| Compound | Symmetry | Theory | Result |
|---|---|---|---|
| CrInSbF₆ | P1, #1 | r2SCAN+U+rVV10 | mean Bader basin volume (In) 25.8 Å³; mean Bader basin volume (Cr) 12.7 Å³; mean Bader basin volume (Sb) 17.9 Å³; mean Bader basin volume (F) 14.5 Å³ |
| LaYPtAu | Amm2 | DFT-r2SCAN | volume 24.7 Å³ per atom |